Computed values

Task: estimate the rev-vdW-DF2//r2SCAN+rVV10 result for Ge(100)-(2×1), with one H on each dimer atom, after adsorbing 2.3 HF per nm² (1.28 nm² cell) (remark: a rebuilt layer, which a real surface needn't reach; r2SCAN+rVV10 missed its lab check on level shifts).
Answer: shift of the vacuum level from the unmodified surface (against the potential deep in the slab) 0.45 eV

Task: estimate the HSE06//r2SCAN+rVV10 result for initially bare rutile GeO2(110), after replacing 0.9 O per nm² by 2 F each (1.07 nm² cell) (remark: sensitive to the slab's thickness).
Answer: shift of the vacuum level from the unmodified surface (against the potential deep in the slab) 0.25 eV

Task: estimate the r2SCAN+rVV10 result for a rearranged form of amorphous Si3N4 with F and NH, after adsorbing 1.7 HF per nm² (1.16 nm² cell) (remark: a rebuilt layer, which a real surface needn't reach; one patch of a glass that a learned potential made).
Answer: shift of the vacuum level from the unmodified surface (against the potential deep in the slab) -0.36 eV

Q: What does RPBE//r2SCAN+rVV10 give for initially bare 4H-SiC(11-20), after adsorbing 7.5 HF per nm² (1.07 nm² cell) (remark: r2SCAN+rVV10 missed its lab check on level shifts)?
A: The shift of the vacuum level from the unmodified surface (against the potential deep in the slab) is 0.40 eV.